We ran DFT-r2SCAN on Hf$_{0.5}$Zr$_{0.5}$O$_2$ in space group Pca2₁ (No. 29) (film orientation (111), biaxial strain 0%, alloy model: one Hf$_{16}$Zr$_{16}$O$_{64}$ SQS, domain state: single, tensor axes: 1 = long axis, 3 = P direction from the fluorite reference) (remark: not checked against measurements) and found that its elastic stiffness constant C$_{11}$ is 374 GPa, its elastic stiffness constant C$_{22}$ is 404 GPa, its elastic stiffness constant C$_{33}$ is 395 GPa, its elastic stiffness constant C$_{23}$ is 130 GPa, its elastic stiffness constant C$_{13}$ is 108 GPa and its elastic stiffness constant C$_{12}$ is 143 GPa. When polar orthorhombic (Pca21) HfO2 with N on 3.12% of the anion sites and compensating vacancies on 1.56% of the O sites (stress-free, Hf32O61N2 cell, single domain, axis 1 the long one and 3 along the polarization as counted from fluorite) is calculated with DFT-r2SCAN (remark: not checked against measurements), the elastic stiffness constant C$_{11}$ is 392 GPa, the elastic stiffness constant C$_{22}$ is 411 GPa, the elastic stiffness constant C$_{33}$ is 418 GPa, the elastic stiffness constant C$_{23}$ is 136 GPa, the elastic stiffness constant C$_{13}$ is 115 GPa and the elastic stiffness constant C$_{12}$ is 150 GPa. When polar o-Hf$_{0.5}$Zr$_{0.5}$O$_2$ with 3.12% of the cations replaced by Ca and 1.56% of the O sites left vacant as compensation (film orientation (001), biaxial strain -3%, alloy model: one Zr$_{16}$Hf$_{15}$CaO$_{63}$ SQS, domain state: single, tensor axes: 1 = long axis, 3 = P direction from the fluorite reference) is calculated with DFT-r2SCAN (remark: not checked against measurements), the elastic stiffness constant C$_{11}$ is 451 GPa, the elastic stiffness constant C$_{22}$ is 391 GPa, the elastic stiffness constant C$_{33}$ is 430 GPa, the elastic stiffness constant C$_{23}$ is 160 GPa, the elastic stiffness constant C$_{13}$ is 148 GPa and the elastic stiffness constant C$_{12}$ is 215 GPa. When wurtzite AlN with Zn on 33.3% of the cation sites and Ta on 16.7% of the cation sites (stress-free, one quasi-random Al24Zn16Ta8N48 cell, single domain) is calculated with DFT-HSE06 (remark: not checked against measurements; linear only in small strains), the elastic stiffness constant C$_{11}$ is 295 GPa, the elastic stiffness constant C$_{12}$ is 130 GPa, the elastic stiffness constant C$_{13}$ is 103 GPa, the elastic stiffness constant C$_{33}$ is 202 GPa and the elastic stiffness constant C$_{44}$ is 83 GPa. We ran DFT-HSE06 on Hf$_{0.5}$Zr$_{0.5}$O$_2$:(La,W) in the polar Pca2₁ phase, on 12.5% and 6.25% of cation sites respectively (zero stress, single Hf$_{13}$Zr$_{13}$La$_4$W$_2$O$_{64}$ SQS, single domain, axis 1 ∥ long axis, axis 3 ∥ P (fluorite reference)) (remark: not checked against measurements) and found that its elastic stiffness constant C$_{11}$ is 182 GPa, its elastic stiffness constant C$_{22}$ is 337 GPa, its elastic stiffness constant C$_{33}$ is 324 GPa, its elastic stiffness constant C$_{23}$ is 115 GPa, its elastic stiffness constant C$_{13}$ is 49 GPa and its elastic stiffness constant C$_{12}$ is 87 GPa. When polar o-Hf$_{0.5}$Zr$_{0.5}$O$_2$ with 6.25% of the cations replaced by Dy and 1.56% of the O sites left vacant as compensation (zero stress, single Hf$_{15}$Zr$_{15}$Dy$_2$O$_{63}$ SQS, single domain, axis 1 ∥ long axis, axis 3 ∥ P (fluorite reference)) is calculated with DFT-r2SCAN (remark: not checked against measurements), the elastic stiffness constant C$_{11}$ is 353 GPa, the elastic stiffness constant C$_{22}$ is 382 GPa, the elastic stiffness constant C$_{33}$ is 381 GPa, the elastic stiffness constant C$_{23}$ is 126 GPa, the elastic stiffness constant C$_{13}$ is 108 GPa and the elastic stiffness constant C$_{12}$ is 139 GPa. We ran DFT-r2SCAN on Be-doped wurtzite ZnO with Be on 25% of cation sites (film orientation (0001), -2% biaxial strain, single quasi-random Zn$_{36}$Be$_{12}$O$_{48}$ supercell, mono-domain) (remark: not checked against measurements; linear only in small strains) and found that its elastic stiffness constant C$_{11}$ is 253 GPa, its elastic stiffness constant C$_{12}$ is 140 GPa, its elastic stiffness constant C$_{13}$ is 114 GPa, its elastic stiffness constant C$_{33}$ is 269 GPa and its elastic stiffness constant C$_{44}$ is 46 GPa. When wurtzite GaN with Gd on 50% of the cation sites (stress-free, one quasi-random Ga24Gd24N48 cell, single domain) is calculated with DFT (LDA) (remark: not checked against measurements), the elastic stiffness constant C$_{11}$ is 183 GPa, the elastic stiffness constant C$_{12}$ is 123 GPa, the elastic stiffness constant C$_{13}$ is 117 GPa, the elastic stiffness constant C$_{33}$ is 172 GPa and the elastic stiffness constant C$_{44}$ is 57 GPa. When wurtzite AlN with Ca on 8.33% of the cation sites and Si on 8.33% of the cation sites ((0001) film at +3% biaxial strain, one quasi-random Al40Ca4Si4N48 cell, single domain) is calculated with DFT (LDA) (remark: not checked against measurements), the elastic stiffness constant C$_{11}$ is 302 GPa, the elastic stiffness constant C$_{12}$ is 102 GPa, the elastic stiffness constant C$_{13}$ is 113 GPa, the elastic stiffness constant C$_{33}$ is 245 GPa and the elastic stiffness constant C$_{44}$ is 112 GPa. When polar orthorhombic (Pca21) ZrO$_2$ with Sn on 3.12% of the cation sites (zero stress, single Zr$_{31}$SnO$_{64}$ SQS, single domain, axis 1 ∥ long axis, axis 3 ∥ P (fluorite reference)) is calculated with DFT-HSE06 (remark: not checked against measurements), the elastic stiffness constant C$_{11}$ is 321 GPa, the elastic stiffness constant C$_{22}$ is 397 GPa, the elastic stiffness constant C$_{33}$ is 390 GPa, the elastic stiffness constant C$_{23}$ is 125 GPa, the elastic stiffness constant C$_{13}$ is 85 GPa and the elastic stiffness constant C$_{12}$ is 121 GPa. We ran DFT-r2SCAN on Y-doped polar orthorhombic (Pca2_1) Hf$_{0.5}$Zr$_{0.5}$O$_2$ with Y on 6.25% of cation sites, compensating vacancies on 1.56% and uncompensated vacancies on 3.12% of the O sites (zero stress, single Hf$_{15}$Zr$_{15}$Y$_2$O$_{61}$ SQS, single domain, axis 1 ∥ long axis, axis 3 ∥ P (fluorite reference)) (remark: not checked against measurements) and found that its elastic stiffness constant C$_{11}$ is 338 GPa, its elastic stiffness constant C$_{22}$ is 371 GPa, its elastic stiffness constant C$_{33}$ is 362 GPa, its elastic stiffness constant C$_{23}$ is 124 GPa, its elastic stiffness constant C$_{13}$ is 106 GPa and its elastic stiffness constant C$_{12}$ is 136 GPa. When AlN in the B4 (wurtzite) structure (film orientation (0001), biaxial strain +1%, domain state: single) is calculated with r²SCAN+rVV10 (remark: not checked against measurements), the elastic stiffness constant C$_{11}$ is 389 GPa, the elastic stiffness constant C$_{12}$ is 125 GPa, the elastic stiffness constant C$_{13}$ is 106 GPa, the elastic stiffness constant C$_{33}$ is 355 GPa and the elastic stiffness constant C$_{44}$ is 126 GPa. When wurtzite AlN with Gd on 16.7% of the cation sites ((0001) film at -3% biaxial strain, one quasi-random Al40Gd8N48 cell, single domain) is calculated with DFT-r2SCAN (remark: not checked against measurements), the elastic stiffness constant C$_{11}$ is 346 GPa, the elastic stiffness constant C$_{12}$ is 166 GPa, the elastic stiffness constant C$_{13}$ is 122 GPa, the elastic stiffness constant C$_{33}$ is 355 GPa and the elastic stiffness constant C$_{44}$ is 77 GPa. When wurtzite Al0.67Sc0.33N with Mg on 8.33% of the cation sites and Hf on 8.33% of the cation sites (stress-free, one quasi-random Al24Sc16Hf4Mg4N48 cell, single domain) is calculated with DFT-HSE06 (remark: not checked against measurements), the elastic stiffness constant C$_{11}$ is 286 GPa, the elastic stiffness constant C$_{12}$ is 152 GPa, the elastic stiffness constant C$_{13}$ is 136 GPa, the elastic stiffness constant C$_{33}$ is 140 GPa and the elastic stiffness constant C$_{44}$ is 108 GPa. We ran r²SCAN+rVV10 on wurtzite-type Al$_{0.67}$Sc$_{0.33}$N containing Ge at 12.5% of cation sites and charge-balancing cation vacancies at 4.17% of cation sites (zero stress, one Al$_{24}$Sc$_{16}$Ge$_6$N$_{48}$ special quasirandom structure (SQS), single-domain) (remark: not checked against measurements) and found that its elastic stiffness constant C$_{11}$ is 275 GPa, its elastic stiffness constant C$_{12}$ is 135 GPa, its elastic stiffness constant C$_{13}$ is 111 GPa, its elastic stiffness constant C$_{33}$ is 209 GPa and its elastic stiffness constant C$_{44}$ is 90 GPa. We ran r²SCAN+rVV10 on polar orthorhombic (Pca21) ZrO2 with Lu on 12.5% of the cation sites and compensating vacancies on 3.12% of the O sites (stress-free, one quasi-random Zr28Lu4O62 cell, single domain, axis 1 the long one and 3 along the polarization as counted from fluorite) (remark: not checked against measurements) and found that its elastic stiffness constant C$_{11}$ is 336 GPa, its elastic stiffness constant C$_{22}$ is 387 GPa, its elastic stiffness constant C$_{33}$ is 376 GPa, its elastic stiffness constant C$_{23}$ is 133 GPa, its elastic stiffness constant C$_{13}$ is 104 GPa and its elastic stiffness constant C$_{12}$ is 143 GPa. When Nd-doped wurtzite AlN with Nd on 25% of cation sites (zero stress, one Al$_{36}$Nd$_{12}$N$_{48}$ special quasirandom structure (SQS), single-domain) is calculated with DFT-HSE06 (remark: not checked against measurements), the elastic stiffness constant C$_{11}$ is 262 GPa, the elastic stiffness constant C$_{12}$ is 119 GPa, the elastic stiffness constant C$_{13}$ is 106 GPa, the elastic stiffness constant C$_{33}$ is 272 GPa and the elastic stiffness constant C$_{44}$ is 73 GPa. We ran DFT (LDA) on polar o-Hf$_{0.5}$Zr$_{0.5}$O$_2$ with 6.25% of the cations replaced by Al and 1.56% of the O sites left vacant as compensation (film orientation (001), biaxial strain +2%, alloy model: one Hf$_{15}$Zr$_{15}$Al$_2$O$_{63}$ SQS, domain state: single, tensor axes: 1 = long axis, 3 = P direction from the fluorite reference) (remark: not checked against measurements) and found that its elastic stiffness constant C$_{11}$ is 273 GPa, its elastic stiffness constant C$_{22}$ is 366 GPa, its elastic stiffness constant C$_{33}$ is 364 GPa, its elastic stiffness constant C$_{23}$ is 124 GPa, its elastic stiffness constant C$_{13}$ is 95 GPa and its elastic stiffness constant C$_{12}$ is 91 GPa. When polar orthorhombic (Pca21) ZrO$_2$ with Si on 6.25% of the cation sites (film orientation (111), biaxial strain +1%, alloy model: one Zr$_{30}$Si$_2$O$_{64}$ SQS, domain state: single, tensor axes: 1 = long axis, 3 = P direction from the fluorite reference) is calculated with DFT (LDA) (remark: not checked against measurements), the elastic stiffness constant C$_{11}$ is 306 GPa, the elastic stiffness constant C$_{22}$ is 353 GPa, the elastic stiffness constant C$_{33}$ is 376 GPa, the elastic stiffness constant C$_{23}$ is 126 GPa, the elastic stiffness constant C$_{13}$ is 109 GPa and the elastic stiffness constant C$_{12}$ is 108 GPa. When In-doped wurtzite Ga$_{0.75}$Sc$_{0.25}$N with In on 16.7% of cation sites (zero stress, one Ga$_{28}$Sc$_{12}$In$_8$N$_{48}$ special quasirandom structure (SQS), single-domain) is calculated with DFT-PBEsol (remark: not checked against measurements), the elastic stiffness constant C$_{11}$ is 264 GPa, the elastic stiffness constant C$_{12}$ is 129 GPa, the elastic stiffness constant C$_{13}$ is 113 GPa, the elastic stiffness constant C$_{33}$ is 237 GPa and the elastic stiffness constant C$_{44}$ is 68 GPa. When Mg-doped wurtzite ZnO with Mg on 50% of cation sites (film orientation (0001), -3% biaxial strain, single quasi-random Zn$_{24}$Mg$_{24}$O$_{48}$ supercell, mono-domain) is calculated with r²SCAN+rVV10 (remark: not checked against measurements), the elastic stiffness constant C$_{11}$ is 219 GPa, the elastic stiffness constant C$_{12}$ is 133 GPa, the elastic stiffness constant C$_{13}$ is 113 GPa, the elastic stiffness constant C$_{33}$ is 254 GPa and the elastic stiffness constant C$_{44}$ is 35 GPa. When HfO$_2$ in the polar orthorhombic phase (space group Pca2_1, No. 29) with uncompensated V_O on 3.12% of O sites (epitaxial (001) film, 0% in-plane biaxial strain, Hf$_{32}$O$_{62}$ supercell, single domain, 1 = long axis, 3 = direction of P with fluorite as reference) is calculated with DFT-PBEsol (remark: not checked against measurements), the elastic stiffness constant C$_{11}$ is 387 GPa, the elastic stiffness constant C$_{22}$ is 383 GPa, the elastic stiffness constant C$_{33}$ is 357 GPa, the elastic stiffness constant C$_{23}$ is 124 GPa, the elastic stiffness constant C$_{13}$ is 116 GPa and the elastic stiffness constant C$_{12}$ is 152 GPa. When polar orthorhombic (Pca2_1) ZrO$_2$, Y on 3.12% of cation sites, Sc on 3.12% of cation sites, compensating O vacancies on 1.56% of O sites (zero stress, single Zr$_{30}$YScO$_{63}$ SQS, single domain, axis 1 ∥ long axis, axis 3 ∥ P (fluorite reference)) is calculated with r²SCAN+rVV10 (remark: not checked against measurements), the elastic stiffness constant C$_{11}$ is 361 GPa, the elastic stiffness constant C$_{22}$ is 377 GPa, the elastic stiffness constant C$_{33}$ is 373 GPa, the elastic stiffness constant C$_{23}$ is 127 GPa, the elastic stiffness constant C$_{13}$ is 112 GPa and the elastic stiffness constant C$_{12}$ is 145 GPa. When wurtzite AlN with 16.7% Y on the cation sublattice, the Y atoms occupying only every other basal plane (single-domain configuration, supercell of Al$_{40}$Y$_8$N$_{48}$, σ$_{ij}$ = 0 for all components) is calculated with DFT (LDA) (remark: not checked against measurements), the elastic stiffness constant C$_{11}$ is 309 GPa, the elastic stiffness constant C$_{12}$ is 138 GPa, the elastic stiffness constant C$_{13}$ is 123 GPa, the elastic stiffness constant C$_{33}$ is 289 GPa and the elastic stiffness constant C$_{44}$ is 85 GPa.